Calculated properties

| Compound | Case | Functional | Remark | Result |
|---|---|---|---|---|
| Ag in place of one Ir atom in the top plane of the Ir(111) surface | - | r2SCAN+rVV10 on rescaled rev-vdW-DF2 geometries | the same calculation in rev-vdW-DF2 missed its lab check on pure metals | E_sub (Ag replacing Ir, solid Ag and Ir as references) 0.18 eV; seg. energy (ref. like site at depth 4.4 Å, negative favors this site) -1.42 eV |
| W_Ti in TiSi2(131) (C54 phase, Si/Ti termination, site depth 0.6 Å) | lattice constants ordered a < b < c | r2SCAN+rVV10 on rescaled rev-vdW-DF2 geometries | the same calculation in rev-vdW-DF2 missed its lab check on pure metals | E_sub (W replacing Ti, solid W and Ti as references) 0.59 eV; seg. energy (ref. like site at depth 4.6 Å, negative favors this site) -0.02 eV |
| single O_Al defect 5.8 Å beneath the Al-terminated RuAl(100) surface | O displaced from the lattice site after relaxation | rev-vdW-DF2 | this method missed its lab check on pure metals | O_Al defect formation energy with chemical potentials from gas-phase H2O minus H2 for O and the elemental solid for Al 4.73 eV |
| CoSi2(110) slab with one Al atom substituted at the Si site 3.8 Å below its Co/Si-terminated surface | - | BEEF-vdW on rescaled rev-vdW-DF2 geometries | the same calculation in rev-vdW-DF2 missed its lab check on pure metals | E_sub (Al replacing Si, solid Al and Si as references) 0.03 eV |
| As in place of one Ni atom in the top plane of the Ni-terminated δ-Ni2Si(100) surface | axes b < a < c | r2SCAN+rVV10 on rescaled rev-vdW-DF2 geometries | the same calculation in rev-vdW-DF2 missed its lab check on pure metals; the clean slab may be magnetic; metastable, as the impurity lies lower away from the site | energy to replace one nickel atom with arsenic, referred to gaseous AsH3 less 3/2 H2 and to ferromagnetic solid nickel -1.01 eV |
| O in place of one Al atom 4.2 Å below the Al/Ni-terminated NiAl(110) surface | O relaxes off the site | rev-vdW-DF2 | this method missed its lab check on pure metals | O_Al defect formation energy with chemical potentials from gas-phase H2O minus H2 for O and the elemental solid for Al 3.42 eV |
| Al in place of one Ir atom 0.3 Å below the Al/Ir-terminated IrAl(110) surface | - | BEEF-vdW on rescaled rev-vdW-DF2 geometries | the same calculation in rev-vdW-DF2 missed its lab check on pure metals | E_sub (Al replacing Ir, solid Al and Ir as references) 0.39 eV; seg. energy (ref. like site at depth 4.4 Å, negative favors this site) -1.51 eV |
| C in place of one Ru atom in the top plane of the Ru(0001) surface | C relaxes off the site | BEEF-vdW on rescaled rev-vdW-DF2 geometries | the same calculation in rev-vdW-DF2 missed its lab check on pure metals; metastable, as the impurity lies lower away from the site | ΔE_sub for C replacing Ru, with μ(C) = E(CH4, gas) − 2 E(H2, gas) and μ(Ru) = E(solid Ru) per atom 3.09 eV; seg. energy (ref. like site at depth 4.2 Å, negative favors this site) -1.43 eV |